{"compound": "ZnCuHf", "space_group": "#189", "system": "(10-10) surface, 11.7 Å film", "method": "r2SCAN meta-GGA", "surface energy [J/m2]": 2.35}
{"compound": "CaBa2F6", "space_group": "#71", "system": "(010) surface, 5.9 Å film", "method": "HSE06 hybrid DFT", "surface energy [J/m2]": 0.55}
{"compound": "GaHg2CsSe4", "space_group": "#23", "system": "(001) surface, 9.1 Å film", "method": "SG4", "remark": "doubtful: it includes the strain energy of another functional's geometry", "surface energy [J/m2]": 0.08}
{"compound": "Ru5WSc4", "space_group": "#123", "system": "(110) surface, 4.4 Å film", "method": "HSE06 hybrid DFT", "remark": "doubtful: it includes the strain energy of another functional's geometry", "surface energy [J/m2]": 2.19}
{"compound": "Ti3Hf2Ge4", "space_group": "#14", "system": "(010) surface, 10.3 Å film", "method": "r²SCAN+SOC", "remark": "doubtful: it includes the strain energy of another functional's geometry", "surface energy [J/m2]": 2.18}
{"compound": "RuTi3", "space_group": "#71", "system": "(010) surface, 6.7 Å film", "method": "r2SCAN meta-GGA", "surface energy [J/m2]": 2.26}
{"compound": "IrAsTe", "space_group": "#29", "system": "(010) surface, 18.5 Å film", "method": "MACE-MPA-0+D3(BJ) (machine-learned potential)", "surface energy [J/m2]": 1.37}
{"compound": "ZnAg6Au5", "space_group": "#71", "system": "(001) surface, 18.1 Å film", "method": "GGA-PBEsol", "surface energy [J/m2]": 1.15}